the Y4ZrRuRhN (100) surface [C2] was studied in GGA-PBEsol, where its surface energy equals 1.38 J/m².
Zr2Ta2O9 [Amm2] was studied in HSE06, where its net moment equals 0.00 μB per atom.
Mn2Al3Ge [C2] was studied in r²SCAN, where its shear modulus equals 59 GPa and its Young's modulus equals 145 GPa.
Tl2Mg8Te9 [Pm-3m] was studied in r²SCAN+rVV10, where its energy of formation equals -0.85 eV per atom.
β-chromium orthophosphate [Cmcm] was studied in r²SCAN+U, where its calculated least direct gap equals 2.86 eV.
The (20-21) surface of BaCo2Al9 [P6/mmm] (no spin) was studied in r²SCAN, where its surface energy equals 1.37 J/m².
Within Meep, on PBEsol, Ta2IrAl3 [P6_3/mmc] (gap: HSE06) is found to have a mask's difference in best focus between two pitches of 5.7 nm and a contrast of the mask's dense lines of 95.5 %.
Within r²SCAN with independent particles and G0W0's gap, where absorption reaches 1 per μm, Ba2CaZn2As2F4 [I4/mmm] (gap: G0W0, wavelength: 193, thickness: 500) (remark: 1.38 eV above the gap) is found to have a photon energy at which absorption reaches 1 per μm of 3.00 eV.
magnesium indium selenide (MgIn2Se4) [R-3m] was studied in HSE06+D3, where its energy of formation equals -0.88 eV per atom.
Within r²SCAN, CaMnNCl [Pmmn] is found to have a shear modulus of 32 GPa and a Young's modulus of 76 GPa.
Within r²SCAN, lanthanum aluminium oxide (LaAlO3) [Imma] is found to have an energy of formation of -3.62 eV per atom. Experimentally, LaAlO3 (perovskite, R-3c) has a formation enthalpy of -1801.6 kJ/mol (298 K).
Ni2Ga3Ge [Pnma] was studied in r²SCAN, where its energy of formation equals -0.30 eV per atom.
Within r²SCAN, the LiZnGa (11-24) surface [P6_3/mmc] is found to have a surface energy of 0.76 J/m².
Within r²SCAN, CaC2-type barium dicarbide is found to have an energy of formation of -0.09 eV per atom. Experimentally, BaC2 (I4/mmm) has a formation enthalpy of -18 kcal/mol, or -0.26 eV/atom (298 K).
CsInGe2I6 [R3] was studied in r²SCAN+rVV10, where its volume equals 41.4 Å³ per atom.
Within r²SCAN+rVV10, CdBe4Te5 [P-4m2] (temperature: 300) is found to have a lattice thermal conductivity in its best direction at 300 K by the Boltzmann equation in r2SCAN of 14.17 W/(m K), a mean lattice thermal conductivity with one isotope of each element at 300 K by the Boltzmann equation in r2SCAN of 12.28 W/(m K), a share of the heat-carrying phonons' scattering that is by four-phonon collisions at 300 K by the Boltzmann equation in r2SCAN of 10.0 %, a free path beyond which half of the heat is carried at 300 K by the Boltzmann equation in r2SCAN of 56.2 nm, a lattice thermal conductivity along a at 300 K by the Boltzmann equation in r2SCAN of 14.17 W/(m K) and a lattice thermal conductivity along b at 300 K by the Boltzmann equation in r2SCAN of 14.17 W/(m K).